Computed values

rVV10 run on rhombohedral WTe3Se8 (R-3m), at 3 GPa finished: frequency of the lowest Γ-point optical mode (negative values denote imaginary frequencies) = 44.00 1/cm